At the ωB97X-D3(BJ) level, gaseous TaCl4(StBu)⁻ (doublet, anion of: (tert-butanethiolato)tetrachlorotantalum) shows a min. Ta-Cl distance (centre to ligand) of 2.343 Å, a maximum centre-to-ligand Ta–Cl distance of 2.424 Å, a tantalum–sulfur distance of 2.322 Å, a minimum Cl-Ta-Cl angle of 88 °, a maximum bond angle θ(Cl-Ta-Cl) of 172 ° and a narrowest Cl–Ta–S angle of 86 °.

According to ωB97X-D3(BJ), gaseous TaCl4(NHtBu)⁻ (doublet, anion of: (tert-butylamido)tetrachlorotantalum) has a min. Ta-Cl distance (centre to ligand) of 2.362 Å, a maximum centre-to-ligand Ta–Cl distance of 2.438 Å, a tantalum–nitrogen distance of 1.962 Å, a minimum Cl-Ta-Cl angle of 89 °, a maximum bond angle θ(Cl-Ta-Cl) of 176 ° and a narrowest Cl–Ta–N angle of 85 °.

According to PBE0-D3(BJ), gaseous TaCl4(OEt) has a d_min(Ta-Cl), central atom to ligand of 2.289 Å, a longest tantalum-chlorine distance from centre to ligand of 2.345 Å, a d(Ta-O), centre to ligand of 1.816 Å, an IAO charge on the central Ta of 1.44 e and a Bader charge of the central Ta atom of 2.71 e.

According to PBE0-D3(BJ), gaseous TaCl4(OSiMe3) has a d_min(Ta-Cl), central atom to ligand of 2.295 Å, a longest tantalum-chlorine distance from centre to ligand of 2.345 Å, a d(Ta-O), centre to ligand of 1.808 Å, an IAO charge on the central Ta of 1.46 e and a Bader charge of the central Ta atom of 2.73 e.

According to ωB97X-D3(BJ), gaseous TaCl4(OCH2CF3) (name: tetrachloro(2,2,2-trifluoroethoxo)tantalum) has a min. Ta-Cl distance (centre to ligand) of 2.272 Å, a maximum centre-to-ligand Ta–Cl distance of 2.322 Å, a tantalum–oxygen distance of 1.869 Å, a minimum Cl-Ta-Cl angle of 87 °, a maximum bond angle θ(Cl-Ta-Cl) of 123 ° and a narrowest Cl–Ta–O angle of 85 °.

According to ωB97X-D3(BJ), gaseous TaCl4(NC4H8)⁻ (doublet, anion of: tetrachloro(pyrrolidino)tantalum) has a min. Ta-Cl distance (centre to ligand) of 2.369 Å, a maximum centre-to-ligand Ta–Cl distance of 2.430 Å, a tantalum–nitrogen distance of 1.959 Å, a minimum Cl-Ta-Cl angle of 89 °, a maximum bond angle θ(Cl-Ta-Cl) of 175 ° and a narrowest Cl–Ta–N angle of 92 °.

At the ωB97X-D3(BJ) level, gaseous TaCl4(acac) (name: (acetylacetonato)tetrachlorotantalum) shows a min. Ta-Cl distance (centre to ligand) of 2.291 Å, a maximum centre-to-ligand Ta–Cl distance of 2.332 Å, a Ta(center)–O(ligand) distance of 2.049 Å, a minimum Cl-Ta-Cl angle of 93 °, a maximum bond angle θ(Cl-Ta-Cl) of 169 ° and a narrowest Cl–Ta–O angle of 85 °.

At the PBE0-D3(BJ) level, gaseous TaCl4(OH) shows a d_min(Ta-Cl), central atom to ligand of 2.276 Å, a longest tantalum-chlorine distance from centre to ligand of 2.340 Å, a d(Ta-O), centre to ligand of 1.865 Å, an IAO charge on the central Ta of 1.46 e and a Bader charge of the central Ta atom of 2.72 e.

At the ωB97X-D3(BJ) level, gaseous TaCl5(OH2)⁺ (doublet, cation of: aquapentachlorotantalum) shows a min. Ta-Cl distance (centre to ligand) of 2.214 Å, a maximum centre-to-ligand Ta–Cl distance of 2.455 Å, a tantalum–oxygen distance of 2.267 Å, a minimum Cl-Ta-Cl angle of 63 °, a maximum bond angle θ(Cl-Ta-Cl) of 155 ° and a narrowest Cl–Ta–O angle of 79 °.

According to PBE0-D3(BJ), gaseous TaCl5(NHMe2) has a d_min(Ta-Cl), central atom to ligand of 2.270 Å, a longest tantalum-chlorine distance from centre to ligand of 2.341 Å, a d(Ta-N), centre to ligand of 2.373 Å, an IAO charge on the central Ta of 1.32 e and a Bader charge of the central Ta atom of 2.67 e.

At the ωB97X-D3(BJ) level, gaseous TaCl5(AsH3)⁻ (doublet, anion of: (arsine)pentachlorotantalum) shows a min. Ta-Cl distance (centre to ligand) of 2.358 Å, a maximum centre-to-ligand Ta–Cl distance of 2.420 Å, a tantalum–arsenic distance of 2.684 Å, a narrowest As–Ta–Cl angle of 76 °, a widest As–Ta–Cl angle of 175 ° and a minimum Cl-Ta-Cl angle of 89 °.

According to ωB97X-D3(BJ), gaseous TaCl4(StBu)⁺ (doublet, cation of: (tert-butanethiolato)tetrachlorotantalum) has a min. Ta-Cl distance (centre to ligand) of 2.208 Å, a maximum centre-to-ligand Ta–Cl distance of 2.291 Å, a tantalum–sulfur distance of 2.509 Å, a minimum Cl-Ta-Cl angle of 96 °, a maximum bond angle θ(Cl-Ta-Cl) of 152 ° and a narrowest Cl–Ta–S angle of 77 °.

At the ωB97X-D3(BJ) level, gaseous TaCl5 (name: tantalum pentachloride) shows a min. Ta-Cl distance (centre to ligand) of 2.267 Å, a maximum centre-to-ligand Ta–Cl distance of 2.312 Å, a minimum Cl-Ta-Cl angle of 90 ° and a maximum bond angle θ(Cl-Ta-Cl) of 180 °.

At the PBE0-D3(BJ) level, gaseous TaCl5(SMe2) shows a d_min(Ta-Cl), central atom to ligand of 2.266 Å, a longest tantalum-chlorine distance from centre to ligand of 2.339 Å, a d(Ta-S), centre to ligand of 2.734 Å, an IAO charge on the central Ta of 1.25 e and a Bader charge of the central Ta atom of 2.62 e.

According to ωB97X-D3(BJ), gaseous TaCl4(dmp)⁺ (doublet, cation of: tetrachloro(3-dimethylaminopropyl)tantalum) (remark: the ion is at best metastable) has a min. Ta-Cl distance (centre to ligand) of 2.230 Å, a maximum centre-to-ligand Ta–Cl distance of 2.293 Å, a Ta(center)–C(ligand) distance of 2.692 Å, a tantalum–nitrogen distance of 2.349 Å, a narrowest C–Ta–Cl angle of 77 ° and a widest C–Ta–Cl angle of 168 °.

According to ωB97X-D3(BJ), gaseous TaCl4(OCH2CF3)⁺ (doublet, rearranged, cation of: tetrachloro(2,2,2-trifluoroethoxo)tantalum) has a minimum Ta-Cl distance of 2.210 Å and a tantalum–oxygen distance of 1.840 Å.